DFT results

Formula, Space group, Functional, Result
Sr2Sb, I4/mmm, r²SCAN+rVV10, "hyperbolic bandwidth 0.13 eV; CIE 1976 a,b chroma 13; lightness index L* 63; a* -1; CIE b* -13; fraction of incident solar radiation absorbed by a flat surface 70 %"
Al6SiP, Fm-3m, r2SCAN, "hyperbolic bandwidth 0.00 eV; CIE 1976 a,b chroma 1; lightness index L* 96; a* 1; CIE b* 0.00; minimum plasma energy over polarizations 10.73 eV"
ReIn3P2, P-6m2, r²SCAN+rVV10, "hyperbolic bandwidth 0.39 eV; CIE 1976 a,b chroma 2; lightness index L* 83; a* 2; CIE b* 0.00; minimum plasma energy over polarizations 2.18 eV"
Ta4CoSi, P4/mcc, r²SCAN+rVV10, "hyperbolic bandwidth 0.00 eV; CIE 1976 a,b chroma 1; lightness index L* 78; a* 0.00; CIE b* -1; minimum plasma energy over polarizations 2.20 eV"
SrNi2Si2, I4/mmm, r2SCAN, "hyperbolic bandwidth 0.00 eV; CIE 1976 a,b chroma 4; lightness index L* 68; a* -1; CIE b* -3; minimum plasma energy over polarizations 4.94 eV"
Y3Cu2Si4, P-62m, r2SCAN, "hyperbolic bandwidth 0.00 eV; CIE 1976 a,b chroma 2; lightness index L* 74; a* 1; CIE b* 1; minimum plasma energy over polarizations 3.34 eV"
Pt2Ga3, P-3m1, r2SCAN, "hyperbolic bandwidth 0.00 eV; CIE 1976 a,b chroma 4; lightness index L* 76; a* -4; CIE b* -1; minimum plasma energy over polarizations 4.09 eV"
cubic perovskite PbMoO3, Pm-3m, r2SCAN, "hyperbolic bandwidth 0.72 eV; CIE 1976 a,b chroma 21; lightness index L* 62; a* 0.00; CIE b* 21; minimum plasma energy over polarizations 1.99 eV"
BaCuGa3, I4mm, r2SCAN, "hyperbolic bandwidth 0.00 eV; CIE 1976 a,b chroma 5; lightness index L* 79; a* 3; CIE b* 4; minimum plasma energy over polarizations 4.48 eV"
TiRh, P4/mmm, r2SCAN, "hyperbolic bandwidth 0.00 eV; CIE 1976 a,b chroma 6; lightness index L* 75; a* 6; CIE b* -1; minimum plasma energy over polarizations 4.88 eV"
BaHg2Bi, Fm-3m, r²SCAN+rVV10, "hyperbolic bandwidth 0.00 eV; CIE 1976 a,b chroma 5; lightness index L* 80; a* 1; CIE b* -5; minimum plasma energy over polarizations 4.84 eV"
CaMg5B4, P-6m2, r2SCAN, "hyperbolic bandwidth 0.26 eV; CIE 1976 a,b chroma 3; lightness index L* 89; a* -2; CIE b* 3; minimum plasma energy over polarizations 1.67 eV"